1. Ta4Ga2N (Pbam): r²SCAN formation energy per atom -0.54 eV/atom
2. NiPdSb6 (C2/m): r2SCAN+rVV10 formation energy per atom -0.18 eV/atom
3. Sr2PdZn (R3m): r²SCAN formation energy per atom -0.48 eV/atom
4. PbMg3Ga8Sn4N16 (I-4m2), spin polarisation off: r2SCANh formation energy per atom -0.37 eV/atom
5. CuGaOS (P21/c): HSE06 formation energy per atom -1.08 eV/atom
6. SrO2 (I4/mmm): r²SCAN formation energy per atom -2.09 eV/atom [expt.: formation enthalpy = -637 kJ/mol, or -2.2 eV/atom (tetragonal)]
7. olivine-type BeAl2O4: HSE06 formation energy per atom -3.09 eV/atom [expt.: formation enthalpy = -2300.8 kJ/mol (chrysoberyl, 298 K)]
8. Te2SO7 (Pmn21): r2SCAN+rVV10 formation energy per atom -1.27 eV/atom
9. Ni25Si9 (P-3): LDA formation energy per atom -0.54 eV/atom
10. Al5O6(BO3) (Cmc21): r2SCAN+rVV10 formation energy per atom -3.23 eV/atom
11. LaAgAs2 (Pbcm): r²SCAN formation energy per atom -0.96 eV/atom
12. ScCoSi3 (Cmmm): r²SCAN formation energy per atom -0.57 eV/atom
13. Ba2YV3O11 (P21/c): r2SCAN+U formation energy per atom -3.04 eV/atom
14. K4Ni3O6 (P1): r2SCAN+U formation energy per atom -1.31 eV/atom
15. Zr2Co2In (P4/mbm): r²SCAN formation energy per atom -0.35 eV/atom
16. Ca3Ni8In4 (P63mc): PBEsol formation energy per atom -0.28 eV/atom
17. UNiSi (Pnma): r²SCAN formation energy per atom -0.53 eV/atom
18. Ag3SnP7 (P21/m): r²SCAN formation energy per atom -0.09 eV/atom
19. SnSb4Se4 (P-3m1): r2SCAN+rVV10 formation energy per atom -0.24 eV/atom
20. β-BiFeO3 (Pnma): r2SCAN+rVV10 formation energy per atom -1.53 eV/atom
21. CaAl2Sb2O7 (R-3c): HSE06 formation energy per atom -2.38 eV/atom
22. SrPb2(BO3)2 (P-3): r2SCAN+rVV10 formation energy per atom -2.31 eV/atom
23. GdIr3B2 (P6/mmm): r²SCAN formation energy per atom -0.74 eV/atom
24. Th2Cu2In (Cmmm): r²SCAN formation energy per atom -0.30 eV/atom